{"compound": "C5H9EuN2O8", "space_group": "C2221", "method": "HSE06", "calculated VBM–CBM gap [eV]": 3.56}
{"compound": "Sc5Mg4Ga", "space_group": "P4/mmm", "method": "r²SCAN", "calculated VBM–CBM gap [eV]": 0.00}
{"compound": "C15H13Cl2CoN5S", "space_group": "P-1, no. 2", "method": "r2SCAN+rVV10", "calculated VBM–CBM gap [eV]": 1.56}
{"compound": "tungstia (WO3)", "space_group": "P21/c, no. 14", "method": "HSE06", "calculated VBM–CBM gap [eV]": 2.87, "experiment": "WO3 (γ, monoclinic I): band gap 2.6 eV (298 K)"}